First-principles data

Task: estimate the LDA result for a Pt_Ni center in L10 NiCu (doped with 6.25% platinum) (remark: doubtful: the average over energy may be far from the value at the Fermi level itself, and can even change the other way).
Answer: average DOS within approximately ±0.4 eV of the Fermi level 1.058 states/eV per atom

Q: What does GW (G0W0@PBE) give for AlSb in F-43m?
A: The computed energy gap is 1.64 eV.
As measured, AlSb (F-43m) has a band gap of 1.6 eV (sphalerite, 298 K).

Q: What does r²SCAN give for a neutral Mgᵢ center in Mg₁₄AgSb in P6̄m2, no. 187 (32 atoms/cell)?
A: The largest displacement magnitude among host-lattice atoms is 2.179 Å.

Task: estimate the PBEsol result for Zr3CN in R32.
Answer: average DOS within approximately ±0.4 eV of the Fermi level 0.606 states/eV per atom